| crystal | system | method | remark | minimum Mg-Mo distance [Å] | Bader charge on the magnesium solute [e] | dilation normal to the GB plane relative to the clean GB [Å] |
|---|---|---|---|---|---|---|
| Mg at the [1-10]-tilt Σ3 (112) coherent twin boundary in body-centered cubic Mo | substituting for Mo, 2.74 solute atoms per nm² | r2SCAN | the solute's site lies off the boundary plane | 2.72 | 1.55 | 0.01 |